Calculations on the (010) surface of Cd2HgTe3 (Cmc21) (11.9 Å film) with PBEsol yield an ionization energy of 5.13 eV.
Calculations on monoclinic ZrTe<sub>2</sub> (100) (C2/m) (9.5 Å thick) with r2SCAN yield a surface energy per unit area of 0.43 J m-2.
With HSE12s, we obtain for monoclinic TlSbF<sub>6</sub> (100) (C2/m) (11.4 Å thick) (remark: doubtful: it includes the strain energy of another functional's geometry) a surface energy per unit area of 0.04 J m-2.
Calculations on the (11-20) surface of Sc4PtNi3 (R-3m) (6.7 Å film) with r2SCAN yield an E<sub>vac</sub> − E<sub>F</sub> of 3.66 eV.
With HSE06, we obtain for monoclinic TaHfSeTe<sub>3</sub> (Pm) a computed band gap of 0.00 eV.
With BEEF-vdW, we obtain for Ag4CuS2 (R-3m) a formation energy per atom of -0.02 eV per atom.
Calculations on tetragonal FeHfGe (001) (P4/nmm) (12.4 Å thick) with r2SCAN yield a surface energy per unit area of 1.12 J m-2.
With r2SCAN+D3(BJ), we obtain for monoclinic VMo<sub>2</sub>S<sub>3</sub>Se<sub>3</sub> (Cm) a N(E) within ~0.2 eV of E<sub>F</sub> of 0.372 states/eV per atom.
With OFR2, we obtain for trigonal V<sub>3</sub>Nb<sub>2</sub>HfN<sub>6</sub> (P3m1) a N(E) within ~0.4 eV of E<sub>F</sub> of 0.369 states/eV per atom.
With HSE06, we obtain for U2PN2 (P-3m1) a magnetic moment of 0.60 Bohr magnetons per atom.
Calculations on tetragonal Ga<sub>2</sub>In<sub>2</sub>Mg (P4/mbm) with PBEsol yield a formation energy per atom of -0.01 eV per atom.
With PBEsol, we obtain for the (11-20) surface of Ba2MgAu6Si (R-3m) (10.1 Å film) (remark: doubtful) a N(E) within ~0.2 eV of E<sub>F</sub> of 0.417 states/eV per atom.
With SG4, we obtain for N substituting for C (N<sub>C</sub>) (site 2 of 2) in tetragonal W<sub>4</sub>C<sub>3</sub> (I4/mmm) (1 out of 15) a N(E) within ~0.4 eV of E<sub>F</sub> of 0.398 states/eV per atom.
With LDA, we obtain for a neutral P interstitial in Zr2Cu2P3 (P-1) (28-atom cell, from the pure elements) (remark: doubtful: it includes the strain energy of another functional's geometry) an E<sub>form</sub> of 1.86 eV.
With HSE06, we obtain for orthorhombic In<sub>2</sub>Pd (100) (Fddd) (8.2 Å thick) (remark: doubtful: it includes the strain energy of another functional's geometry) a surface energy per unit area of 0.77 J m-2.
Calculations on Se substituting for N (Se<sub>N</sub>) (site 1 of 4) in rhombohedral TiHf<sub>6</sub>N<sub>7</sub> (R-3m) (4.76% Se doping) with r2SCAN yield a cell parameter a of 3.213 Å, a c-axis lattice parameter of 54.92 Å, an average distance from the dopant site to its 6 nearest neighbors of 2.536 Å and a volume change per atom of 3.315 %.
Calculations on tetragonal Ga<sub>2</sub>Co<sub>3</sub>V (101) (P4/mmm) (10.4 Å thick) with r2SCAN yield a computed band gap of 0.00 eV.
With AM05, we obtain for Hf substituting for Sc (Hf<sub>Sc</sub>) in rhombohedral NiRu<sub>3</sub>Sc<sub>2</sub> (R-3m) (1 out of 8) a N(E) within ~0.4 eV of E<sub>F</sub> of 0.892 states/eV per atom.
With HSE06, we obtain for orthorhombic Au<sub>2</sub>NiLa (010) (Cmcm) (14.6 Å thick) a N(E) within ~0.2 eV of E<sub>F</sub> of 0.437 states/eV per atom.
With rMS-RPBEl, we obtain for Pb substituting for Sn (Pb<sub>Sn</sub>) in tetragonal SnAg<sub>6</sub>Sb (P4/mmm) (1 out of 4) (remark: doubtful) a N(E) within ~0.4 eV of E<sub>F</sub> of 0.275 states/eV per atom.
With LDA, we obtain for Bi substituting for Se (Bi<sub>Se</sub>) (4-fold site) in trigonal TiCr<sub>4</sub>Se<sub>8</sub> (P-3m1) (1 out of 16) a N(E) within ~0.4 eV of E<sub>F</sub> of 0.576 states/eV per atom, a spin polarisation near the Fermi level of 43.17 %, a cell spin magnetic moment of 22.08 μB and a largest local magnetic moment (spin contribution) of 2.858 μB.
Calculations on tetragonal Pt<sub>4</sub>IrSc<sub>5</sub> (P4/mmm) with PBEsol yield a lowest zone-center optical phonon frequency (negative if imaginary) of 45.05 1/cm.
With r2SCAN, we obtain for a (111)-oriented film of Tl<sub>3</sub>Sr (thickness ≈ 8 Å, Ca substituted for the outermost Sr) (remark: doubtful: the k-mesh, or the interpolation on it, may be too coarse) a N(E) within ~0.2 eV of E<sub>F</sub> of 0.678 states/eV per atom.
Calculations on cubic CeSb (110) (Fm-3m) (13.3 Å thick) with PBEsol+SOC yield an E<sub>vac</sub> − E<sub>F</sub> of 3.32 eV.
Calculations on Mo substituting for Sn (Mo<sub>Sn</sub>) (3-fold site) in monoclinic Sn<sub>3</sub>O<sub>4</sub> (P2<sub>1</sub>/c) (1 out of 12) with HSE06 (remark: doubtful: it includes the strain energy of another functional's geometry) yield a substitution energy of 2.94 eV.
Calculations on Cr substituting for Co (Cr<sub>Co</sub>) in rhombohedral NiCo<sub>3</sub>As<sub>3</sub>S<sub>5</sub> (R3) (1 out of 6) with r2SCAN yield a substitution energy of 0.07 eV.
With LDA, we obtain for a neutral O-site vacancy (V<sub>O</sub>) (site 1 of 2) in kononovite (MgNaSO<sub>4</sub>F) (32-atom cell, chemical potentials of the pure elements) an E<sub>form</sub> of 3.63 eV.
Calculations on the (110) surface of TaAu2Cu (P4mm) (8.1 Å film) with PBEsol yield an E<sub>vac</sub> − E<sub>F</sub> of 4.71 eV.
Calculations on a neutral Ba vacancy (site 1 of 2) in Ba3NbFe2O9 (P-3m1) (30-atom cell) with HSE12s yield a cell spin magnetic moment of 19.96 μB and a largest local magnetic moment (spin contribution) of 4.223 μB.
With LDA, we obtain for MgPt4Pd4 (I4/mmm) (remark: doubtful: it includes the strain energy of another functional's geometry) a formation energy per atom of -0.25 eV per atom.
Calculations on a neutral Rh-on-Al antisite (site 2 of 3) in MgRh4Al3 (P4/mmm) (32-atom cell) with v2-sregTM yield a N(E) within ~0.4 eV of E<sub>F</sub> of 0.332 states/eV per atom.
With PBEsol, we obtain for rhombohedral NbCrCN (11-20) (R3m) (7.6 Å thick) a surface energy per unit area of 2.70 J m-2.